Simulation summary

Formula	System	Functional	Remark	Result
O interstitial in low-density amorphous InGaZnO4 (4.75 g/cm³)	mean over sites, E_F = E_CBM, vs. ½O2	HISS	a learned potential made the glass; not checked against measurements, and a related check on crystals missed	energy required to form the defect in charge state 0 0.79 eV; energy required to form the defect in charge state -2 -2.05 eV
Ru(CH2CHCHCH) adsorbed on Ru(0001) with an O precoverage of 11.8 nm⁻²	lateral cell area: 1.02 nm²	r2SCAN+rVV10//rev-vdW-DF2	the same calculation in rev-vdW-DF2 missed its lab check on clean surfaces	formation energy relative to Ru(s), CH4(g) and H2(g) 5.96 eV
Al(CH3)Br adsorbed on the Mo (110) facet	-	RPBE//rev-vdW-DF2	the same calculation in rev-vdW-DF2 missed its lab check; a bond is so stretched that an adsorbate may be little more than its pieces; some starts fell apart, so it may be short-lived	reaction energy to form it from solid aluminum and gaseous HBr, CH4 and H2 -1.85 eV